orthorhombic Cs4AuBr3 [Cmmm]
functional: HSE
lattice parameter a: 10.44 Å
cell parameter along the b axis: 14.75 Å
unit cell dimension c: 5.211 Å